Simulation summary

Crystal & Space group & Case & Method & sum of C atomic spin populations [electrons] & sum of Mg atomic spin populations [electrons] & sum of Si atomic spin populations [electrons] \\
\hline
4H-SiC & #186 & Mg substitutional on Si paired with a missing C atom, 4H host, C-sublattice h site and Si-sublattice k site, -1 charge state, spin-1/2, near-Cs symmetry & PBEsol on HSE06 geometries & 0.28 & 0.03 & 0.69 \\